Simulation summary

At the r2SCAN level, a Sc(Si)-V(C) pair in 4H-SiC (on a hexagonal C lattice site and a quasi-cubic Si lattice site, total spin moment 1 μB in the 0 charge state and 0 μB in the -1 charge state) (remark: the spin is unsure; such energies were too low in their lab check) shows a vertical PL energy, conduction band electron captured by the defect at q = 0 of 0.52 eV, a vertical absorption energy for exciting an electron from the defect at charge -1 to the conduction band of 1.32 eV, an E_em^vert (h⁺ capture, initial q = -1) of 1.29 eV and an E_abs for hole photoemission to the valence band from q = 0 (vertical) of 2.08 eV.